Calculated properties

formula	case	functional	remark	vertical optical emission energy, conduction band to defect, charge +3 before capture [eV]	vertical photoionisation energy for electron release from charge state +2 [eV]
monoclinic zirconium oxide	zirconium self-interstitial, total spin moment of 1 μB in the +3 charge state and 0 μB in the +2 charge state	DD-r2SCAN	such values missed their lab check	1.13	2.69